DFT results

r2SCAN meta-GGA run on PbCl2-type ThS₂ finished: rms displacement at 298 K (Th, a) = 0.081 Å, rms displacement at 298 K (Th, b) = 0.083 Å, rms displacement at 298 K (Th, c) = 0.085 Å, rms displacement at 298 K (S, a) = 0.087 Å, rms displacement at 298 K (S, b) = 0.094 Å, rms displacement at 298 K (S, c) = 0.087 Å
r2SCAN meta-GGA run on Cs4KLiGa2F12 (R-3m) finished: rms displacement at 298 K (Cs, c) = 0.151 Å, rms displacement at 298 K (Cs, perpendicular to c) = 0.131 Å, rms displacement at 298 K (K, c) = 0.110 Å, rms displacement at 298 K (K, perpendicular to c) = 0.112 Å, rms displacement at 298 K (Li, c) = 0.114 Å, rms displacement at 298 K (Li, perpendicular to c) = 0.155 Å
r2SCAN meta-GGA run on MgSnTeO6 (P-31c) finished: rms displacement at 298 K (O, c) = 0.078 Å, rms displacement at 298 K (O, perpendicular to c) = 0.073 Å
r2SCAN+U run on BaMnO₂Br (Cmcm) finished: rms displacement at 298 K (O, a) = 0.085 Å, rms displacement at 298 K (O, b) = 0.148 Å, rms displacement at 298 K (O, c) = 0.083 Å, rms displacement at 298 K (Br, a) = 0.122 Å, rms displacement at 298 K (Br, b) = 0.140 Å, rms displacement at 298 K (Br, c) = 0.132 Å
r2SCAN meta-GGA run on CuSc₂B₄O₁₀ (P2₁/c) finished: rms displacement at 298 K (B, a) = 0.058 Å, rms displacement at 298 K (B, b) = 0.062 Å, rms displacement at 298 K (B, c) = 0.057 Å, rms displacement at 298 K (O, a) = 0.062 Å, rms displacement at 298 K (O, b) = 0.070 Å, rms displacement at 298 K (O, c) = 0.063 Å
r2SCAN meta-GGA run on NaSmS₂ (R3̄m) finished: rms displacement at 298 K (Na, c) = 0.125 Å, rms displacement at 298 K (Na, perpendicular to c) = 0.141 Å, rms displacement at 298 K (Sm, c) = 0.102 Å, rms displacement at 298 K (Sm, perpendicular to c) = 0.080 Å, rms displacement at 298 K (S, c) = 0.096 Å, rms displacement at 298 K (S, perpendicular to c) = 0.090 Å
r2SCAN meta-GGA run on Na₂S₂O₆·2H₂O (Pnma) finished: rms displacement at 298 K (Na, a) = 0.136 Å, rms displacement at 298 K (Na, b) = 0.148 Å, rms displacement at 298 K (Na, c) = 0.144 Å, rms displacement at 298 K (H, a) = 0.217 Å, rms displacement at 298 K (H, b) = 0.199 Å, rms displacement at 298 K (H, c) = 0.185 Å
r2SCAN+rVV10 run on MnGeSe₄ (P2/m) finished: rms displacement at 298 K (Se, a) = 0.093 Å, rms displacement at 298 K (Se, b) = 0.095 Å, rms displacement at 298 K (Se, c) = 0.116 Å
r2SCAN meta-GGA run on Nb₂InC MAX phase finished: rms displacement at 298 K (Nb, c) = 0.054 Å, rms displacement at 298 K (Nb, perpendicular to c) = 0.056 Å, rms displacement at 298 K (In, c) = 0.062 Å, rms displacement at 298 K (In, perpendicular to c) = 0.083 Å, rms displacement at 298 K (C, c) = 0.069 Å, rms displacement at 298 K (C, perpendicular to c) = 0.063 Å
r2SCAN meta-GGA run on CaCu₂O₄ (Pmna) finished: rms displacement at 298 K (Ca, a) = 0.076 Å, rms displacement at 298 K (Ca, b) = 0.088 Å, rms displacement at 298 K (Ca, c) = 0.089 Å, rms displacement at 298 K (Cu, a) = 0.063 Å, rms displacement at 298 K (Cu, b) = 0.090 Å, rms displacement at 298 K (Cu, c) = 0.076 Å
r2SCAN meta-GGA run on CuCrGeS₄ (Imma) finished: rms displacement at 298 K (Ge, a) = 0.091 Å, rms displacement at 298 K (Ge, b) = 0.079 Å, rms displacement at 298 K (Ge, c) = 0.077 Å, rms displacement at 298 K (S, a) = 0.076 Å, rms displacement at 298 K (S, b) = 0.076 Å, rms displacement at 298 K (S, c) = 0.075 Å
r2SCAN meta-GGA run on SnGe3O8 (Immm) finished: rms displacement at 298 K (Sn, a) = 0.043 Å, rms displacement at 298 K (Sn, b) = 0.058 Å, rms displacement at 298 K (Sn, c) = 0.051 Å, rms displacement at 298 K (Ge, a) = 0.047 Å, rms displacement at 298 K (Ge, b) = 0.052 Å, rms displacement at 298 K (Ge, c) = 0.061 Å